When dissociative electron ionisation of isolated Rh(C₂H₄) (products: Rh, C₂H₄⁺, 2 e⁻) is calculated with PBE0-D3(BJ)//ωB97X-D3(BJ) (remark: not checked against measurements; a ground state's spin is unsure; an atom's spin-orbit lowering may be too small), the 0 K thermochemical limit for the reaction is 12.00 eV. We ran B2GP-PLYP-D3(BJ)//ωB97X-D3(BJ) on the gas-phase dissociative ionization e⁻ + FeCp(SiH3)(CO) → FeCp(CO)⁺ + SiH3 + 2 e⁻ (remark: not checked against measurements; spin-contaminated; a ground state's spin is unsure) and found that its 0 K thermochemical limit for the reaction is 9.46 eV. When the gas-phase ion-pair formation e⁻ + AsH2(OSiMe3) → AsH(OSiMe3)⁺ + H⁻ + e⁻ is calculated with ωB97M-V//ωB97X-D3(BJ) (remark: not checked against measurements), the 0 K thermochemical limit for the reaction is 9.74 eV. When the gas-phase dissociative electron attachment e⁻ + Ti(SiMe3)Cl3 → Ti(SiMe3)Cl2⁻ + Cl is calculated with PBE0-D3(BJ)//ωB97X-D3(BJ) (remark: not checked against measurements), the 0 K thermochemical limit for the reaction is 2.52 eV.